Simulation summary

Task: estimate the HSE06 on r²SCAN geometries result for an O vacancy (charge +1; the missing O was bonded to 2 In, 1 Ga and 1 Zn; nearest metals Ga at 1.9 Å, Zn at 2.4 Å, In at 2.7 Å, In at 2.8 Å and Zn at 3.4 Å) in low-density amorphous InGaZnO4 (4.75 g/cm³) (remark: not checked against measurements; a learned potential made the glass; this form is never the stable one in HSE06).
Answer: overall ESR hyperfine broadening from In, Ga and H nuclei (standard deviation σ) 309.3 mT, rms EPR linewidth ΔB_rms (whole pattern, In, Ga and H hyperfine structure, top-contributing nucleus left out) 7.0 mT and normalized participation ratio of the spin density (~170-atom cell) 0.037